- Zn2Ge2AsP3 [C2, no. 5], (100) surface, terminated by half a layer of P, with ZnGe beneath, from the bulk band edges: HSE06 IP 5.70 eV
- olivine-type Mg2SnS4, Al_Sn defect, growth conditions giving the lowest defect formation energy: r²SCAN with HSE06 band edges defect formation energy with EF halfway between the VBM and CBM 0.17 eV
- Y2FeCrO6 [P21/c, no. 14], (10-1) surface, O-terminated, with 2 O and Y beneath: r²SCAN+U γ_surf 1.67 J/m²
- Bi1.5La0.5O2Te [I4/mmm], random alloy: HSE06 calculated bandgap 1.10 eV
- LaRh2B2C [I4/mmm, no. 139], (101) surface, terminated by half a layer of La, with Rh beneath: r2SCAN half the trace of the surface stress tensor (tensile positive) 1.8 N/m
- La3AlO [Pm-3m], (110) surface, ending in half a plane of La over LaAlO: r²SCAN+rVV10 work function φ 2.77 eV
- MgZnSe2 [P-4m2, no. 115], Li_Zn defect, growth conditions giving the lowest defect formation energy: r²SCAN+rVV10 with HSE06 band edges (remark: further charges may be stable) formation energy (charge +1, Fermi level at VBM) 1.14 eV, formation energy (charge 0, Fermi level at VBM) 1.06 eV, formation energy (charge -1, Fermi level at VBM) 1.59 eV
- GaAlO3 [R32], O vacancy, site 9e at 0.71 0 0.5, in the growth that favours it most: r²SCAN with HSE06 band edges defect formation energy with EF halfway between the VBM and CBM 1.87 eV
- YScSe3 [C2/m, no. 12], N_Se defect, Wyckoff 8j, (x, y, z) = (0.24, 0.16, 0.25), defect E_f minimized over growth conditions: r²SCAN+rVV10 with HSE06 band edges formation energy (charge 0, Fermi level at VBM) 2.31 eV, formation energy (charge -1, Fermi level at VBM) 2.32 eV
- Ta2RuPtSn2 [I-42d], interstitial H: HSE06 (+/-) CTL above the VBM 1.23 eV, (+/-) CTL below the CBM 0.22 eV
- HgZn2Te3 [Cc, no. 9], Zn_Hg defect, growth conditions giving the lowest defect formation energy: r²SCAN+rVV10 with HSE06 band edges formation energy (charge 0, Fermi level at VBM) 0.05 eV
- Cr3O8 [C2/m]: r²SCAN+U+rVV10 layer-to-layer distance in the crystal 5.85 Å, minimum interlayer atom–atom distance 2.77 Å